crystal & symmetry & functional & remark & top zone-centre optical mode [cm⁻¹] \\
\hline
TaVMoC$_2$ & No. 160 & PBEsol & without LO-TO splitting & 676 \\
SrPdP & No. 198 & PET-OMat-S (machine-learned potential) & without LO-TO splitting & 313 \\